{"formula": "clean NiSi(010) (Pnma setting, b the shortest axis)", "case": "full inhibitor layer of butanethiol (bound by BuSH → C4H9S* + H*), surface cell area 1.13 nm², 4.4 molecules nm⁻²", "xc": "r2SCAN+rVV10", "remark": "the slab has a lower form", "mean length of the S-Ni bonds to the surface [Å]": 2.27, "mean length of the S-Si bonds to the surface [Å]": 2.32, "mean Bader charge of a molecule's largest adsorbed fragment [e]": -0.44, "change in the cell's dipole moment from the uninhibited surface (positive if its positive end points outward) [e Å]": 1.00}